Q: What does DFT (r2SCAN) give for BaZn$_{2}$V$_{2}$O$_{8}$ (space group P$\bar{3}$)?
A: The highest longitudinal-optic (LO) polar mode frequency is 1053 cm^-1.

Q: What does DFT-PBEsol give for gadolinium indate (GdInO$_{3}$) (space group P6$_{3}$cm) (remark: signs depend on the cell's orientation)?
A: The piezoelectric tensor component e$_{15}$ is 0.02 C m⁻², the piezoelectric tensor component e$_{31}$ is -0.06 C m⁻² and the piezoelectric tensor component e$_{33}$ is 0.05 C m⁻².